[r2SCAN+rVV10] methylated a-SiO2 representing SiOCH, with surface densities of 2.8 nm⁻² for Si-CH3 and 1.4 nm⁻² for OH, reaction OH* + tBuCOOH → O2CtBu* + H2O (tBuCOOH = pivalic acid), supercell area of 1.45 nm² (remark: one patch of a glass that a learned potential made; the slab may have a lower form): bond distance of the new Si-O bond in the final state = 1.64 Å
[r2SCAN on r2SCAN+rVV10 geometries] clean (100) surface of TiN, surface Ti atom (bonded to 5 N, and to 2 N of the adsorbate; 0.2 Å above the adsorbate-free surface's top heavy atom) beside intact adsorbed N2O, areal coverage of 0.86 per square nanometer (remark: at best metastable, as a reacted form is lower): net Bader charge of the titanium atom in the ground state = 1.90 e, QTAIM charge of Ti in the presence of the core hole, including the hole's charge = 1.54 e
[DD-r2SCAN] beta-gallium(III) oxide, Si-O pair (Si(Ga)–O(i)), charge-state-specific ground-state geometry (remark: not checked against measurements): lowest principal value of the force dipole tensor at defect charge q = -1, Fermi level at the top of the valence band (positive when it dilates the crystal) = 3.6 eV, intermediate principal value of the elastic dipole tensor (positive = expansive) for charge state -1, Fermi level at the VBM = 8.8 eV, largest elastic dipole eigenvalue at charge -1, Fermi energy at the valence-band maximum (positive if the lattice expands) = 10.5 eV
[ωB97X-D3(BJ)] gaseous Ru(CO)3, name: tricarbonylruthenium: zero-point energy = 0.671 eV, harmonic frequency of the softest vibrational mode = 51 cm-1, highest vibrational frequency in the harmonic approximation = 2180 cm-1
[RPBE//r2SCAN+rVV10] pristine rutile TiO2(110) after substitution of 2 F for each of 5.2 O/nm², removal of one surface atom as TiF4(g), cell area 1.15 nm² (remark: not checked against measurements; an upper bound; sensitive to the slab's thickness): lowest removal energy found among the sites, with any ligands supplied by the surface = 0.69 eV
[optB88-vdW//rev-vdW-DF2] the reaction Rh(cyclo[C(CHCH3)CHCHCHCH])(chd)* → Rh(chd)* + cyclo[C(CHCH3)CHCHCHCH]* on Rh(111), chd: 1,3-cyclohexadiene (remark: the same calculation in rev-vdW-DF2 missed its lab check; the barrier may be far too high, as the path may not begin at the reactant's lowest pose; the saddle is mainly another motion than the bond's breaking): energy barrier for the surface reaction from the adsorbed initial state = 0.76 eV
[HSE06 on r2SCAN geometries] amorphous In-Ga-Zn oxide (In:Ga:Zn = 2:1:3), Ga atom (neighbours O at 1.81, 1.84 and 1.87 Å; H at 1.58 Å; nearest metal Zn at 2.93 Å; 1.58 Å from the defect) at interstitial H (charge -1; as H on metal; nearest metals Ga at 1.6 Å, Ga at 2.0 Å, Zn at 2.6 Å, Zn at 3.1 Å and In at 3.3 Å) (remark: such values missed their lab check; a learned potential made the glass; usually not the lowest form at this charge): nuclear quadrupole coupling constant C_Q of ⁷¹Ga = 8.6 MHz, electric field gradient asymmetry parameter = 0.55
[r2SCAN+rVV10] parallel bilayer of GaSe-type AlS on H-MoTe2 with its upper layer shifted 5/6 of the cell's long diagonal from AbA AbbA stacking, sites lettered from the bottom, anions in capitals, strained to a common lattice, AbA BccB is at 1/3 (remark: not checked against measurements): energy relative to AbA BccB stacking = 42.05 meV per unit cell, interlayer distance between facing atomic planes = 3.802 Å, electrostatic potential jump from the vacuum below to the vacuum above = 52.2 mV